Calculated properties

At the LDA level, the (110) surface of Y4NbN5 (I4) (15.8 Å film) shows a workfunction of 0.95 eV.